DFT results

Formula  Space group  System  Theory  Remark  Result
CoPt$_6$Sn  #123  neutral V$_\text{Pt}$ (next to 2 Co, 8 Pt and 2 Sn), 32 atoms per supercell  r²SCAN+rVV10  doubtful  net spin moment of the cell 0.231 μB
MnNa$_2$O$_6$Te  #146  Fe$_\text{Mn}$, substitution level 1/4  EV93  -  net spin moment of the cell 10.99 μB; largest spin moment on one atom 2.776 μB
CaO  -  Re$_\text{Ca}$, substitution level 1/16  HSE06  -  net spin moment of the cell 1 μB; largest spin moment on one atom 0.926 μB
CaCl$_6$CsMn  #5  neutral Cu$_\text{i}$, 27 atoms per supercell  r²SCAN  doubtful: the moment doesn't fit the electron count, so bands are partly filled on this k-mesh  net spin moment of the cell 14.49 μB; largest spin moment on one atom 4.409 μB
AsIn  -  Re$_\text{In}$, 3.7% Re substitution  BEEF-vdW  doubtful  net spin moment of the cell 0.481 μB; largest spin moment on one atom 0.168 μB
PbFCl-type CaHCl  P4/nmm  O substituting for Cl, 1 in 16  PBEsol  -  net spin moment of the cell 1 μB; largest spin moment on one atom 0.606 μB
scheelite-type MoO$_4$Sr  -  Ag$_\text{Sr}$, substitution level 1/4  r²SCAN  -  net spin moment of the cell 1 μB; largest spin moment on one atom 0.428 μB
Ag6GeSO8  I41/amd  W substituting for Ag (5-fold site), 1 in 12  r²SCAN+D3(BJ)-ATM  doubtful: the moment doesn't fit the electron count, so bands are partly filled on this k-mesh  net spin moment of the cell 1.148 μB; largest spin moment on one atom 0.394 μB